harmonic transition-state theory on optB88-vdW//rev-vdW-DF2 gives hydrogenation of the surface acac ligand to Hacac* by HCOOH*, leaving HCOO*, on Ir(100) (Hacac: acetylacetone (enol), acac: acetylacetonate) (remark: the same calculation in rev-vdW-DF2 missed its lab check on barriers; the barrier may be too low, as DFT didn't follow the whole path; a lower minimum lies just before the saddle) a log10 of the forward rate constant in s⁻¹ at 200 °C, per site at unit coverages of 10.9, a log10 of the forward rate constant in s⁻¹ at 300 °C, per site at unit coverages of 10.9 and a log10 of the forward rate constant in s⁻¹ at 400 °C, per site at unit coverages of 10.9.
harmonic transition-state theory on RPBE//rev-vdW-DF2 predicts that the dissociation of adsorbed CH3CH2OH into adsorbed CH3CHOH and H on Mo(110) at an EtCp precoverage of 2.3 nm⁻² (supercell area of 1.75 nm²) (remark: the reactant is unbound in this method, so this means little) has a log₁₀ of the forward rate constant kf (s⁻¹) at 200 °C of -3.9, a log₁₀ of the forward rate constant kf (s⁻¹) at 300 °C of -1.2 and a log₁₀ of the forward rate constant kf (s⁻¹) at 400 °C of 0.6.